First-principles data

[r²SCAN+rVV10] Zr(NMe2)4 adsorbed on bare TiN(100), coverage 0.86 per nm², intact: shortest N_ads–Ti_surf bond distance = 2.28 Å, shortest Zr_ads–N_surf bond distance = 2.34 Å, largest Zr-N bond length change upon adsorption = 0.166 Å, largest C-N bond length change upon adsorption = 0.023 Å, largest C-H bond length change upon adsorption = 0.015 Å